{"compound": "PbSc2SnO6", "space_group": "No. 146", "method": "SevenNet-0 (machine-learned potential)", "volume [Å³ per atom]": 13.5}
{"compound": "AlB2-type yttrium diboride", "system": "point defect Sc_Y, substituted fraction x = 1/8", "method": "DFT (LDA)", "remark": "doubtful: it includes the strain energy of another functional's geometry", "substitution energy [eV]": -0.51}
{"compound": "InSb", "space_group": "Cmc21", "system": "Ti substituting for In, under +3.6% of biaxial strain in the (11-20) plane, 25% Ti", "method": "DFT (r2SCAN)", "net spin moment of the cell [μB]": 1.041, "largest spin moment on one atom [μB]": 1.060}
{"compound": "MgAu2Al", "space_group": "No. 194", "method": "EAM (force field)", "volume [Å³ per atom]": 19.3}
{"compound": "HfSSe", "space_group": "No. 156", "system": "ultrathin sheet, number of layers: 1", "method": "DFT (LDA)", "remark": "doubtful", "electron affinity [eV]": 5.24}
{"compound": "Hf4Tl2Sn", "space_group": "Cmmm", "method": "DFT (LDA)", "density of states within about 0.4 eV of the Fermi level [states/eV per atom]": 0.444}
{"compound": "LaLu2YO6", "space_group": "No. 6", "method": "DFT (PBEsol)", "energy of formation [eV per atom]": -3.51}
{"compound": "MoAlB", "space_group": "No. 15", "method": "DFT (r2SCAN)", "density of states within about 0.4 eV of the Fermi level [states/eV per atom]": 0.210}